Calculated properties

Formula, Symmetry, System, Theory, Remark, Result
monoclinic Mo2SSe3, Cm, "two-dimensional (2D) nanosheet, 2 layers thick", PBE+D3(BJ), -, calculated band gap 1.1 eV
orthorhombic Hf2Ni8AsP3, Amm2, -, PET-OMat-S (machine-learned potential), -, B_0 190 GPa
(001)-oriented monoclinic Fe2Pt3Ni surface, P2/m, film thickness 13.2 Å, WC, -, electronic density of states near the Fermi level (within about 0.2 eV) 1.044 states/eV per atom; spin polarization near the Fermi level -57.87 %; highest spin magnetic moment among all atomic sites 3.142 μ_B
Sb2S3, -, two-dimensional (2D) nanosheet, DFT (LDA), -, valence band maximum below the vacuum level 5.7 eV
HfTa2C3, P-3m1, "(10-10) surface, 11.0 Å film", DFT (PBEsol), -, work function φ 4.5 eV
monoclinic Bi2Sb2Se3S3, Cm, -, PBE+D4, doubtful: the gap is so narrow that the bands may be crossed or inverted, calculated E_g (direct) 0.133 eV
Na3PN2O6, Imm2, -, SevenNet-0 (machine-learned potential), -, enthalpy of formation -1.2 eV atom⁻¹
rhombohedral Cu2Ti3CrS8, R-3m, -, DFT (PBEsol), -, net magnetization 0.2 μB/atom
orthorhombic BaSrZr2O6, Imm2, -, rSCAN, -, calculated band gap 4.0 eV
rhombohedral ZnGeAs2, R3m, -, revPBE+D3(BJ), -, electronic density of states near the Fermi level (within about 0.4 eV) 0.169 states/eV per atom
ScSbSe2Te, R3m, -, PBE+D3(BJ), -, a-axis lattice constant 3.979 Å; length of lattice vector c 28.60 Å; density 5.745 g/cc; average distance from each atom to its closest neighbor 2.793 Å; mean interlayer spacing ⟨d⟩ 9.533 Å
GeSiC, P3m1, -, DFT (PBEsol), -, electronic density of states near the Fermi level (within about 0.4 eV) 0.189 states/eV per atom